r2SCAN+rVV10 predicts that a freestanding (101)-oriented HfO2 thin film 8 cation layers thick, cut from the ferroelectric orthorhombic Pca2_1 phase (1 by 2 cell, polar axis c, positive face takes up 1 OH⁻ and negative face an equal number of H⁺ per 73 Å² cell) (remark: not checked against measurements; includes the effect of the field from its faces' net charge) has a surface excess energy per unit area relative to the parent crystal and gaseous H2O at 0 K, averaged over both sides of 1.920 J/m2, an E_form from bulk monoclinic P21/c and free molecular H2O at 0 K of 590.0 meV per cation and an E(products) − E(reactants) per pair of charges put on the faces when the bare slab takes up H2O of -4.085 eV.